First-principles data

triclinic WCuO4
functional: HSEsol
remark: in its own antiferromagnetic order
total magnetic moment per atom: 0.00 μ_B/atom

cubic perovskite MnTlCl3 (space group Pm-3m)
functional: revPBE
remark: in its own antiferromagnetic order
total magnetic moment per atom: 0.00 μ_B/atom

Nb3Au (space group Pm-3n)
functional: r2SCAN0
total magnetic moment per atom: 0.39 μ_B/atom

cubic Pd (space group Fm-3m)
functional: vdW-DF-cx
total magnetic moment per atom: 0.09 μ_B/atom

D03 GaFe3 (space group Fm-3m)
functional: r2SCAN+rVV10
total magnetic moment per atom: 1.90 μ_B/atom

ilmenite TiCoO3
functional: HSEsol
remark: in its own antiferromagnetic order
total magnetic moment per atom: 0.00 μ_B/atom

cubic CeB6 (space group Pm-3m)
functional: revPBE+D3
remark: in its own antiferromagnetic order
total magnetic moment per atom: 0.00 μ_B/atom

tetragonal Mn2BaAs2 (space group I4/mmm)
functional: vdW-DF3-opt2
remark: in its own antiferromagnetic order
total magnetic moment per atom: 0.00 μ_B/atom